Calculated properties

clean Mo(110) surface, Ta atom (in Cl3Ta; bonded to 3 Cl, and to 4 Mo of the surface) of reacted TaCl5 (split into Cl3Ta (on Mo) and 2 × Cl (on Mo)), adsorbed at an areal density of 0.89/nm² by r²SCAN+rVV10 (remark: other products may be lower) => minimum bond distance r_min(Ta–Cl) 2.32 Å, d_max(Ta–Cl) 2.47 Å, shortest Ta–Mo bond length to the surface 2.68 Å, d_max(Ta–Mo) to the surface 3.04 Å, vertical offset Δz from the highest non-H atom of the pre-adsorption surface 2.2 Å
perovskite modification of LaLuO3, 0% biaxial strain in the (001) film plane, Pnma symmetry, axes of the pseudocubic cell with a ≤ b by PBEsol (remark: not checked against measurements) => length of lattice vector a 4.138 Å, lattice constant b 4.138 Å, lattice parameter c 4.138 Å, cell volume divided by the number of formula units 70.82 Å^3, average M–X–M angle between connected octahedra 142.3 degrees, largest absolute difference between a cell angle and 90° 1.8 degrees
gaseous SnMe3(vinyl), name: trimethyl(vinyl)tin by binary-encounter-Bethe (BEB) theory on Hartree-Fock orbitals with an ωB97M-V threshold (remark: not checked against measurements) => rate coefficient for ionization by electron impact (Maxwell–Boltzmann distribution, k_BT_e = 2 eV) 4.6e-16 m³/s, rate coefficient for ionization by electron impact (Maxwell–Boltzmann distribution, k_BT_e = 3 eV) 3.7e-15 m³/s, rate coefficient for ionization by electron impact (Maxwell–Boltzmann distribution, k_BT_e = 5 eV) 2.4e-14 m³/s, rate coefficient for ionization by electron impact (Maxwell–Boltzmann distribution, k_BT_e = 10 eV) 1.3e-13 m³/s
organosilicate glass (SiCOH) with two methyl groups to three Si (modelled as Si27C18O45H54), one HCl molecule, at one cell's bottleneck, centred 2.34 Å from the nearest atom of the undisturbed glass, closest contact H to H 1.97 Å, at the transition state by r²SCAN+rVV10 (remark: the glass is a bond-switching model; one of the path's saddles is unconfirmed, so the barrier may be too low; a lower path may be missing; the top is approximate, as no saddle converged) => total Bader charge of the molecule -0.01 e, molecular bond length 1.280 Å, largest atomic displacement u_max (glass atoms only) 0.65 Å, glass strain energy 0.09 eV
amorphous Ga-Zn oxide (Ga:Zn = 1:2), O atom (bonded to 4 Zn; 2.93 Å from the defect) at interstitial H (charge -1; as a hydroxyl; nearest metals Zn at 2.4 Å, Ga at 2.4 Å, Zn at 2.4 Å, Zn at 2.7 Å and Zn at 2.7 Å) by r²SCAN (remark: not checked against measurements; a learned potential made the glass; metals trap two of the electrons, and in HSE06 such forms are almost never as stable as charge +1; without the cell's charged background, about 0.2 eV higher per unit of positive charge; with the core hole its sign may differ) => initial-state O 1s binding energy relative to the average for oxygen in the defect-free film -0.26 eV, initial-state ΔBE(O 1s) vs. the same atom without the defect -0.19 eV
Si-doped monoclinic HfO2 (P21/c, 12.5% of cation sites) with the dopants successively filling adjacent cation planes perpendicular to the a axis of the polar phase, Hf28Si4O64 supercell, zero stress by HSE06 on r²SCAN+rVV10 geometries (remark: not checked against measurements) => shift of the highest occupied level from its position in the polar Pca2_1 phase, using anion alignment 0.17 eV, E_CBM − E_CBM(polar Pca21 phase), aligned at the anions -0.10 eV
clean Ru(0001) surface, reaction RuO4 → RuO3* + O* at a full inhibitor layer of butyl(dimethylamino)dimethylsilane (bound by SiMe2(nBu)(NMe2) → SiC8H20N* + ½ H2; 1.9 per nm²), less one molecule per cell,, surface cell area 1.57 nm² by r²SCAN+rVV10 (remark: not checked against measurements) => reaction energy from the separated reactants to the adsorbed products -5.57 eV
Ru(EtCp)2 adsorbed on bare RuO2(110), molecular adsorbate, areal density 0.85 nm⁻² by rev-vdW-DF2 (remark: the same calculation in r2SCAN+rVV10 missed its lab check) => E_ad (negative values indicate attraction to the surface) -1.61 eV
low quartz (silica), Al at the Si position next to Al at the Si position, charge -1, spin 1/2, about C1 symmetry, nucleus: Al with 4 O at 1.70 to 1.81 Å, part of the defect, 1.81 Å from the atom with the most spin by PBEsol on HSE06 geometries (remark: the isotropic part lacks core polarization) => isotropic ²⁷Al HFCC -24.1 MHz, b(²⁷Al) = (A_∥ − A_iso)/2 0.98 MHz
nitrogen atom bound to the bare rhodium(111) surface, areal density of adsorbates: 1.01 nm⁻² by RPBE (remark: the same calculation in r2SCAN+rVV10 missed its lab check) => E_ad (negative values indicate attraction to the surface) -5.19 eV, adsorption energy E_ads, with ½ E(N2) as the adsorbate reference -0.12 eV
silicon-I, vacancy next to Ga at a substitutional site, charge state +1 by r²SCAN (remark: such values missed their lab check; one k-point can split like atoms by about 0.3 eV; the frozen core may make Si's shifts 10 to 20% too large) => initial-state Si 2p core-level binding-energy shift relative to the perfect crystal, averaged over 3 atoms 2.9 Å from the defect center -0.01 eV, initial-state Si 2p core-level binding-energy shift relative to the perfect crystal, averaged over 3 atoms 3.0 Å from the defect center 0.74 eV, initial-state Si 2p core-level binding-energy shift relative to the perfect crystal, averaged over 6 atoms 4.0 Å from the defect center 0.32 eV, initial-state Si 2p core-level binding-energy shift relative to the perfect crystal, averaged over 3 atoms 4.8 Å from the defect center 0.18 eV
La,Al-codoped polar orthorhombic (Pca2_1) HfO2 with La on 3.12% and Al on 3.12% of the cation sites and compensating vacancies on 1.56% of the O sites, fully relaxed, single Hf30LaAlO63 SQS by HSE06 on r²SCAN+rVV10 geometries (remark: not checked against measurements) => calculated energy band gap (counting any defect levels) 5.21 eV